Simulation summary

## Ga dangling bond (backed by two As and one O) with Ge in place of the Ga near the interface of Al2O3 on Ga-terminated GaAs(001), 0.7 Å into the GaAs from interface 1, the upper cation-terminated (001) face of GaAs against Al2O3
hybrid DFT (HSE06) results
remark: one site in one model; a hybrid's energy for a metal is a doubtful reference; not checked against measurements
passivation reaction energy (negative if exothermic) exchanging atoms with Ge and α-Ga (Fermi level at mid-gap of GaAs): 0.65 eV